First-principles data

Within DFT (r2SCAN), the point defect v_Si[0] in α-cristobalite silicon(IV) oxide [P4₁2₁2] (24-atom supercell) is found to have a net spin moment of the cell of 4 μB. The (001) surface of ZrSnO4 [I41/amd] (3.4 Å film) was studied in DFT (PBEsol), where its ionization potential equals 6.35 eV. Within DFT (PBE), the (110) facet of Zn₂CuAg [P4/mmm] (4.3 Å thick film) is found to have a surface energy of 0.90 J/m². Within PET-OMat-S (machine-learned potential), the (111) facet of IrSi₂ [Fm3̄m] (6.6 Å thick film) is found to have a surface energy of 0.95 J/m². The point defect v_Al[0] in AlGa [C2/m] (36-atom supercell) was studied in DFT (PBE), where its density of states within about 0.4 eV of the Fermi level equals 0.392 states/eV per atom. Within AM05, the (101̄0) facet of epsilon-tantalum(III) nitride [P6̄2m] (7.5 Å thick film) is found to have a density of states within about 0.2 eV of the Fermi level of 0.364 states/eV per atom. The (110) facet of zircon lutetium vanadate (7.5 Å thick film) was studied in DFT (PBE), where its ionization potential equals 7.53 eV. The (001) facet of Al₄Co₃ [C2/m] (4.5 Å thick film) was studied in DFT (PBEsol), where its work function equals 4.27 eV.